First-principles data

Within Eliashberg theory (on r2SCAN's linear response, with PBEsol's spin-orbit correction), tetragonal Ba₂LaAu₂Zn in P4/mmm (spin-orbit: if heavy) is found to have a superconducting critical temperature Tc (isotropic Migdal–Eliashberg, r2SCAN, with any spin–orbit coupling correction) of 1.6 K, a r2SCAN superconducting critical temperature from the anisotropic Eliashberg equations with any spin–orbit coupling (SOC) correction applied of 1.7 K, a r2SCAN electron-phonon coupling constant λ including any spin-orbit correction of 0.65, a logarithmic average phonon frequency ω_log in r2SCAN, including any spin-orbit correction of 7.1 meV, a r2SCAN electronic specific heat coefficient γ, including any spin-orbit correction of 19.80 mJ/(mol K²) and a clean-limit London penetration depth (r2SCAN, with any spin-orbit correction) of 61 nm.
Within r2SCAN with the gap of HSE06, with independent particles, Bi2SnS4 in R-3m is found to have a k_film(365 nm) of 3.23 and an optical constant n of the film at a wavelength of 365 nm of 4.06.
Within r2SCAN+D4, tetragonal NbMo₇AsSe in P4mm is found to have a volume per atom of 16.7 Å³/atom.
LiAl2PN4 in Pmn21 was studied in hybrid DFT (HSE06), where its net magnetic moment μ equals 0.00 μB per atom.
Within DFT (r2SCAN), tetragonal Ca₃H₃Cl in P4/nmm is found to have a bulk modulus B of 35 GPa.
monoclinic Cs₄FeWO₈ in P2₁/m was studied in r2SCAN+U (remark: the magnetic order is undecided), where its max. atomic moment equals 1.43 μB, its net magnetization equals 0.00 T and its lowest energy among non-FM spin configurations, referenced to FM equals 0.0 meV per magnetic atom.
Within G₀W₀@r2SCAN, with spin-orbit coupling where it matters, averaged at 300 K, over all directions, rhombohedral ZnIn₂Ga₂As₄Te in R3m is found to have a mean G₀W₀ electron effective mass of 0.05 m0.
Within DFT (r2SCAN), orthorhombic ZnGaGeN₃ in C222 is found to have a net magnetic moment μ of 0.00 μB per atom.
orthorhombic ordered CaGe₀.₅Si₁.₅ in Imm2 was studied in DFT (r2SCAN), where its calculated electronic band gap equals 0.00 eV.
BaBi6O in P-3m1 was studied in r2SCAN, intrinsic part, bands filled at 300 K, where its intrinsic spin Hall conductivity calculated with r²SCAN equals 467 ħ/e S/cm and its SHC for spin along the spin-current direction (r2SCAN) equals 265 ħ/e S/cm.
ScAlTeO6 in P321 was studied in hybrid DFT (HSE06), where its maximum directional lattice thermal conductivity κ_lat at T = 300 K (BTE with HSE06 force constants) equals 10.79 W/(m K).
orthorhombic VCoB₃ in Cmcm was studied in DFT (r2SCAN), where its ρ_calc equals 6.14 g/cm^3, its E_compound − E_competing phases equals -4 meV per atom, its cohesive energy equals 6.19 eV/atom and its density of states at the Fermi energy equals 0.34 per eV per atom.